DFT results

With binary-encounter-Bethe (BEB) theory on Hartree-Fock orbitals with an ωB97M-V threshold, we obtain for gaseous MoCp2 (name: bis(cyclopentadienyl)molybdenum) (remark: not checked against measurements; Hartree-Fock's electronic state may differ from DFT's) a total electron impact ionisation cross-section at 50 eV of 26.3 Å², a total electron impact ionisation cross-section at 70 eV of 27.6 Å², a total electron impact ionisation cross-section at 100 eV of 26.7 Å², a total electron impact ionisation cross-section at 200 eV of 21.0 Å², a total electron impact ionisation cross-section at 500 eV of 12.3 Å² and a total electron impact ionisation cross-section at 1000 eV of 7.44 Å².
With binary-encounter-Bethe (BEB) theory on Hartree-Fock orbitals with an ωB97M-V threshold, we obtain for gaseous MoOCl(NEt2) (name: chloro(diethylamido)oxomolybdenum) (remark: not checked against measurements; its ionization threshold is unsure; Hartree-Fock's electronic state may differ from DFT's; a ground state's spin is unsure) a total electron impact ionisation cross-section at 50 eV of 19.0 Å², a total electron impact ionisation cross-section at 70 eV of 20.5 Å², a total electron impact ionisation cross-section at 100 eV of 20.2 Å², a total electron impact ionisation cross-section at 200 eV of 16.4 Å², a total electron impact ionisation cross-section at 500 eV of 9.76 Å² and a total electron impact ionisation cross-section at 1000 eV of 5.95 Å².
Calculations on gaseous TaI3 (name: tantalum triiodide) with binary-encounter-Bethe (BEB) theory on Hartree-Fock orbitals with an ωB97M-V threshold (remark: not checked against measurements; Hartree-Fock's electronic state may differ from DFT's; a ground state's spin is unsure) yield a total electron impact ionisation cross-section at 50 eV of 19.7 Å², a total electron impact ionisation cross-section at 70 eV of 19.4 Å², a total electron impact ionisation cross-section at 100 eV of 17.8 Å², a total electron impact ionisation cross-section at 200 eV of 13.1 Å², a total electron impact ionisation cross-section at 500 eV of 7.23 Å² and a total electron impact ionisation cross-section at 1000 eV of 4.28 Å².
Calculations on gaseous Fe(C2Me2)(CO)3 (name: (2-butyne)tricarbonyliron) with binary-encounter-Bethe (BEB) theory on Hartree-Fock orbitals with an ωB97M-V threshold (remark: not checked against measurements; its ionization threshold is unsure; Hartree-Fock's electronic state may differ from DFT's) yield a total electron impact ionisation cross-section at 50 eV of 17.5 Å², a total electron impact ionisation cross-section at 70 eV of 19.4 Å², a total electron impact ionisation cross-section at 100 eV of 19.7 Å², a total electron impact ionisation cross-section at 200 eV of 16.8 Å², a total electron impact ionisation cross-section at 500 eV of 10.5 Å² and a total electron impact ionisation cross-section at 1000 eV of 6.52 Å².
Calculations on gaseous TaCl (name: tantalum monochloride) with binary-encounter-Bethe (BEB) theory on Hartree-Fock orbitals with an ωB97M-V threshold (remark: not checked against measurements; its ionization threshold is unsure; Hartree-Fock's electronic state may differ from DFT's; a ground state's spin is unsure) yield a total electron impact ionisation cross-section at 50 eV of 8.54 Å², a total electron impact ionisation cross-section at 70 eV of 8.57 Å², a total electron impact ionisation cross-section at 100 eV of 8.02 Å², a total electron impact ionisation cross-section at 200 eV of 6.09 Å², a total electron impact ionisation cross-section at 500 eV of 3.48 Å² and a total electron impact ionisation cross-section at 1000 eV of 2.08 Å².
With binary-encounter-Bethe (BEB) theory on Hartree-Fock orbitals with an ωB97M-V threshold, we obtain for gaseous SiH2(NHtBu) (name: (tert-butylamido)dihydridosilicon) (remark: not checked against measurements) a total electron impact ionisation cross-section at 50 eV of 15.8 Å², a total electron impact ionisation cross-section at 70 eV of 16.7 Å², a total electron impact ionisation cross-section at 100 eV of 16.1 Å², a total electron impact ionisation cross-section at 200 eV of 12.6 Å², a total electron impact ionisation cross-section at 500 eV of 7.31 Å² and a total electron impact ionisation cross-section at 1000 eV of 4.41 Å².
With binary-encounter-Bethe (BEB) theory on Hartree-Fock orbitals with an ωB97M-V threshold, we obtain for gaseous SiH3(iPr-amd) (name: (N,N'-diisopropylacetamidinato)silane) (remark: not checked against measurements) a total electron impact ionisation cross-section at 50 eV of 26.2 Å², a total electron impact ionisation cross-section at 70 eV of 27.9 Å², a total electron impact ionisation cross-section at 100 eV of 27.3 Å², a total electron impact ionisation cross-section at 200 eV of 21.7 Å², a total electron impact ionisation cross-section at 500 eV of 12.7 Å² and a total electron impact ionisation cross-section at 1000 eV of 7.67 Å².